## TiSnS4 [P3m1], +2% biaxial strain in the (0001) plane
PBE+D3(BJ) results
strain energy Es: 7.601 meV/atom
⟨σ∥⟩ (tension positive): 2.976 GPa

## cubic strontium titanate [Pm3̄m], (111)-plane biaxial strain: +1.5%, cell clamped out of plane
PET-OMAD-S (machine-learned potential) results
strain energy Es: 6.770 meV/atom
⟨σ∥⟩ (tension positive): 5.939 GPa

## CdMn₂ZnTe₄ [Cm], (001) biaxial strain, ε = +1%
MACE-MPA-0 (machine-learned potential) results
strain energy Es: 0.983 meV/atom
⟨σ∥⟩ (tension positive): 0.478 GPa

## GeSiO4 [P2], -0.5% uniaxial strain along [001]
PET-OMAD-S (machine-learned potential) results
strain energy Es: 0.048 meV/atom
uniaxial stress σ (positive in tension): -0.253 GPa

## SiO₂ (silica) [C2], [100]–[010] shear strain: +1.2%
non-SCC DFTB (tight binding) results
strain energy Es: 0.036 meV/atom
σ_shear: 0.071 GPa

## HfPtS4 [P2/m], -2% uniaxial strain along [100]
PBE+D3(BJ) results
strain energy Es: 1.119 meV/atom
uniaxial stress σ (positive in tension): -0.836 GPa

## Cd₃F₂Br₂Cl₂ [Fmmm], +1% strain along the [001] axis, no transverse cell relaxation
DFT-LDA results
strain energy Es: 0.515 meV/atom
uniaxial stress σ (positive in tension): 0.609 GPa

## Pb₂TiSnO₆ [Pmm2], (001) biaxial strain, ε = +1%
SevenNet-0 (machine-learned potential) results
strain energy Es: 1.525 meV/atom
⟨σ∥⟩ (tension positive): 1.839 GPa